[r²SCAN] Sr2GeB2O7 in P-421m: density = 4.56 g/cm³, cohesive energy = 6.05 eV/atom
[HSE] monoclinic LaTaO4 in P21/c: calculated band gap = 5.12 eV